Simulation summary

| formula | space group | case | theory | remark | result |
|---|---|---|---|---|---|
| YScCo4B4 | P4/mmm | neutral Y-on-Co antisite, 40-atom cell | r²SCAN | - | DOS near EF (about ±0.4 eV) 0.454 states/eV per atom |
| rhombohedral indium | R-3m | neutral hydrogen in an interstitial position, 27-atom supercell | PBEsol | - | DOS near EF (about ±0.4 eV) 0.427 states/eV per atom |
| LuGaB4 | Cmmm | - | LDA | doubtful | DOS near EF (about ±0.4 eV) 0.128 states/eV per atom |
| rhombohedral ordered Hf0.25Zr0.5Ti0.25N | R3m | - | PBE | - | DOS near EF (about ±0.4 eV) 0.362 states/eV per atom |
| CoCu | P4/mmm | - | TPSS | - | DOS near EF (about ±0.4 eV) 0.871 states/eV per atom; electron spin polarization in an energy window around EF -63.73 %; largest local spin magnetic moment μ_spin 1.737 μB |
| monoclinic ordered Hf0.5Zr0.5H2 | C2/m | fluorine-for-hydrogen substitution (6-fold site), with 25% fluorine | LDA (VWN) | doubtful: the average over energy may be far from the value at the Fermi level itself, and can even change the other way | DOS near EF (about ±0.4 eV) 0.239 states/eV per atom |
| hexagonal La5Sb3 | P63/mcm | - | r²SCAN | - | DOS near EF (about ±0.4 eV) 0.939 states/eV per atom |
| trigonal TaWSe2Te2 | P3m1 | iodine-for-tellurium substitution (next to 3 W), with 12.5% iodine | revTPSS | - | DOS near EF (about ±0.4 eV) 0.463 states/eV per atom |
| monoclinic ordered Ge0.75Sn0.25 | Cm | - | LDA | - | DOS near EF (about ±0.4 eV) 0.080 states/eV per atom |
| tetragonal CoZrP2 | P4/nmm | - | PBE | - | DOS near EF (about ±0.4 eV) 0.617 states/eV per atom |
| tetragonal ZrCuSiAs | P4/nmm | germanium-for-silicon substitution, doped with 12.5% germanium, biaxially strained by +2% in the ordered crystal's own (001) plane | PBEsol | - | DOS near EF (about ±0.4 eV) 0.193 states/eV per atom |
| trigonal HfTaNbC3 | P3m1 | - | PW91 | - | DOS near EF (about ±0.4 eV) 0.293 states/eV per atom |
| monoclinic HfTa2Nb3N6 | Pm | neutral vacant niobium site (site 1 of 3), 24-atom supercell | LDA | - | DOS near EF (about ±0.4 eV) 0.276 states/eV per atom |
| TaMo3Se8 | - | 2D sheet | r²SCAN | - | DOS near EF (about ±0.4 eV) 0.317 states/eV per atom |
| monoclinic RuPt | C2/m | - | PBE | - | DOS near EF (about ±0.4 eV) 1.296 states/eV per atom |
| hexagonal CaCdPb | P-62m | scandium-for-calcium substitution, with 11.1% scandium | LDA | - | DOS near EF (about ±0.4 eV) 0.271 states/eV per atom |
| trigonal Ti2NbMoN4 | P-3m1 | antimony-for-molybdenum substitution, site fraction 1/4 | PBEsol | - | DOS near EF (about ±0.4 eV) 0.533 states/eV per atom |
| orthorhombic Al3N2As | Imm2 | - | PBE+D3 | - | DOS near EF (about ±0.4 eV) 0.132 states/eV per atom |
| tetragonal Nb5Ge3 | I4/mcm | - | r²SCAN | - | DOS near EF (about ±0.4 eV) 0.403 states/eV per atom |
| rhombohedral VSiC2 | R3m | - | PBEsol | - | DOS near EF (about ±0.4 eV) 0.489 states/eV per atom |
| cubic ScFe2 | Fd-3m | magnesium-for-scandium substitution, site fraction 1/8 | PBEsol | - | DOS near EF (about ±0.4 eV) 0.868 states/eV per atom; electron spin polarization in an energy window around EF 1.14 %; total spin moment ms of the cell 20.53 μB; largest local spin magnetic moment μ_spin 1.593 μB |
| tetragonal CoCuAl2 | P4/mmm | silicon-for-aluminum substitution, site fraction 1/16 | r²SCAN | doubtful: the cells may be in different spin or electronic states, so their differences needn't come from the stated change | DOS near EF (about ±0.4 eV) 0.258 states/eV per atom; electron spin polarization in an energy window around EF 1.31 %; total spin moment ms of the cell 4.816 μB; largest local spin magnetic moment μ_spin 0.781 μB |
| monoclinic PdTaNbSe6 | Cm | antimony-for-selenium substitution (site 1 of 6), site fraction 1/30 | rVV10 | - | DOS near EF (about ±0.4 eV) 0.279 states/eV per atom |
| trigonal TaWAl10 | P312 | neutral tantalum on the aluminum site (site 2 of 5), 36-atom supercell | MS2 | - | DOS near EF (about ±0.4 eV) 0.240 states/eV per atom |